Simulation summary

crystal  system  theory  remark  O 1s BE shift (initial state only) vs. mean O BE of the defect-free film [eV]  initial-state ΔBE(O 1s) vs. the same atom without the defect [eV]
amorphous InGaZnO4 of low density (5.24 g/cm³)  O atom (bonded to 3 In; 3.27 Å from the defect) at an O vacancy holding one H (charge -1; as H on metal; the missing O was bonded to 1 In, 1 Ga and 1 Zn; nearest metals Zn at 1.5 Å, Ga at 1.9 Å, In at 2.2 Å, Zn at 2.7 Å and In at 3.1 Å)  r²SCAN  not checked against measurements; a learned potential made the glass; metals trap two of the electrons, and in HSE06 such forms are almost never as stable as charge +1; without the cell's charged background, about 0.2 eV higher per unit of positive charge; with the core hole its sign may differ  -0.76  -0.01